Within r²SCAN, LiEuO2 [Pnma] is found to have a conduction-band effective mass along b of 4.5 m₀, an electron effective mass me* along the a direction of 7.1 m₀ and an electron effective mass along c of 8.8 m₀.
Bi2 Mo1 O6 [P42/mnm, #136] was studied in r²SCAN shifted to the HSE06 gap, where its calculated energy difference ΔE (absorption onset minus band gap) equals 0.21 eV, its direct absorption onset at α = 10 μm⁻¹ equals 2.04 eV, its direct optical absorption coefficient α at λ = 589 nm equals 13 per μm and its photovoltaic efficiency limit of a 0.5 μm film from direct optical transitions equals 22.9 %.
Ag2 Br7 Fr3 [I4/mmm, #139] was studied in r²SCAN+rVV10, where its lightness (L*) equals 27, its redness (a*) equals 32, its b* value equals 13 and its CIE 1976 a,b chroma equals 35.
Within r²SCAN, Fe1 Mn1 V1 [P3m1, #156] is found to have an average Bader charge of V of 0.70 e, an average Bader charge of Mn of -0.30 e and an average Bader charge of Fe of -0.40 e.
Within r²SCAN, Ge2 Nd1 Pd2 [I4/mmm, #139] is found to have an absorptive part of the interband relative permittivity at 3 eV of 8.7 and an absorptive part of the interband relative permittivity at 5 eV of 8.3.
Within r²SCAN shifted to the HSE06 gap, Ba2 Cd1 H6 O16 P4 [P21/c, #14] is found to have a direct absorption onset at α = 1 μm⁻¹ of 7.28 eV, a calculated energy difference ΔE (absorption onset minus band gap) of 0.69 eV, a direct absorption onset at α = 10 μm⁻¹ of 7.92 eV, a direct optical absorption coefficient α at λ = 589 nm of 0.00 per μm and a photovoltaic efficiency limit of a 0.5 μm film from direct optical transitions of 0.0 %.
Within r²SCAN+rVV10, As22 Ba13 Si6 Sn8 [I-42m, #121] is found to have an effective mass of holes in the a–b plane of 2.2 m₀ and a mh* (∥ c) of 4.8 m₀.
Within r²SCAN + SOC, As2 Ga1 K1 Rb2 [Ibam, #72] is found to have a valence-band spin splitting Δv of 0.00 meV, a VB spin-splitting coefficient α of 0.00 eV Å, a conduction band spin-splitting energy of 0.00 meV and a spin-splitting coefficient α for conduction electrons of 0.00 eV Å.